DFT results

| crystal | space group | theory | reflectivity at 450 nm [%] | reflectivity at 550 nm [%] | reflectivity at 633 nm [%] | reflectivity at 650 nm [%] |
|---|---|---|---|---|---|---|
| ZrNiAuIn | F$\bar{4}$3m | DFT-r2SCAN | 47 | 46 | 42 | 43 |